Computed values

According to r2SCAN, the V_Ta–H complex in tantalum hemicarbide (Ta2C) (space group P-3m1) (H adjacent to 3 Ta, relative to the vacancy-free host and H2 gas, pure Ta as reservoir for the removed Ta) (remark: not checked against measurements) has a dissolution energy neglecting zero-point vibrations of 4.31 eV and an E_sol (with ZPE) of 4.37 eV.
At the rev-vdW-DF2 on r²SCAN+rVV10 geometries level, one NO molecule in organosilica glass (SiCOH) with Si:CH3 = 3:2 (model composition Si27C18O45H54) (lowest-energy solute site in one amorphous cell, centred 2.84 Å from the nearest atom of the solute-free host, minimum solute–host separation r(N–H) = 2.65 Å) (remark: not checked against measurements; the glass is a bond-switching model; the search can miss sites where the gas takes an electron or reacts) shows a solution energy (relative to the free gas, negative if bound) of -0.30 eV.
At the r²SCAN+rVV10 on r²SCAN geometries level, an additional copper atom in an amorphous SiBCN matrix containing 8% hydrogen (charge +1, Fermi level at the gap centre, ⟨lowest-energy site⟩ averaged over the simulation cells) (remark: not checked against measurements; the glass is a bond-switching model; the guest binds to a flaw of the glass in some cells; the glass settled further in some cells) shows a solution energy with respect to elemental bulk Cu of 0.70 eV and a dissolution energy with respect to a free Cu atom of -3.43 eV.
At the PBEsol on rescaled r²SCAN geometries level, the V_Si–C complex in ruthenium monosilicide (RuSi) (space group Pm-3m) (C with 1 Si and 4 Ru neighbors, incl. vacancy formation, μ_C from diamond, μ_Si from pure Si) (remark: not checked against measurements) shows a dissolution energy neglecting zero-point vibrations of 3.36 eV.
According to RPBE on rescaled r²SCAN geometries, O in an interstitial position (O(i)) in rhodium silicide (RhSi) (space group Pnma) (preferred site, O chemical potential from O2(g)) (remark: not checked against measurements) has a dissolution energy neglecting zero-point vibrations of 0.64 eV and a dissolution energy with r2SCAN zero-point correction of 0.68 eV.
At the RPBE on r²SCAN geometries level, Ag incorporated on the N sublattice in Mo2 N1 (space group I41/amd) (remark: not checked against measurements; the host's order may not be its lowest; the perfect host can distort, which makes this less sure; the ideal crystal is unstable in this method) shows an E_sol(Ag) vs. bulk Ag and N2 of 6.80 eV.
At the RPBE on rescaled r²SCAN geometries level, He in an interstitial position (He(i)) in ruthenium aluminide (RuAl) (space group Pm-3m) (He(g) → He at the minimum-energy site, neighbors: 2 Ru, 4 Al) (remark: not checked against measurements) shows a dissolution energy neglecting zero-point vibrations of 4.70 eV and a dissolution energy with r2SCAN zero-point correction of 4.80 eV.
According to r²SCAN on r²SCAN+rVV10 geometries, one CO2 molecule in bond-switch-generated a-SiO2 of normal density (most stable site in a single supercell, center 2.98 Å from the nearest unperturbed host atom, shortest guest–host distance d(O–O) = 2.85 Å) (remark: not checked against measurements; the glass is a bond-switching model) has a solution energy (relative to the free gas, negative if bound) of -0.15 eV.
According to PBEsol on r²SCAN geometries, an interstitial metal atom, Al, in organosilicate low-k dielectric (SiCOH) with [CH3]/[Si] = 2/3 (charge +1, Fermi level at the gap centre, ⟨lowest-energy site⟩ averaged over the simulation cells) (remark: not checked against measurements; the glass is a bond-switching model) has a solution energy with respect to elemental bulk Al of 0.89 eV and a dissolution energy with respect to a free Al atom of -2.92 eV.
At the HSE06 on r²SCAN geometries level, an extra Tl atom in organosilicate glass (SiCOH) whose bridges are one-quarter CH2 (charge +1, Fermi level at the gap centre, ⟨lowest-energy site⟩ averaged over the simulation cells) (remark: not checked against measurements; the glass is a bond-switching model) shows a dissolution energy with respect to a free Tl atom of -1.40 eV.
According to PBEsol on r²SCAN geometries, W on Al's site in NiAl (space group Pm-3m) (remark: not checked against measurements) has a dissolution energy of W with elemental bulk W and Al as reference states of 2.33 eV.
At the RPBE on r²SCAN geometries level, Ru substituting for N (Ru(N)) in tantalum nitride (TaN) (space group P-6m2) (remark: not checked against measurements; may not be converged with the cell's size) shows an E_sol(Ru) vs. bulk Ru and N2 of 9.84 eV.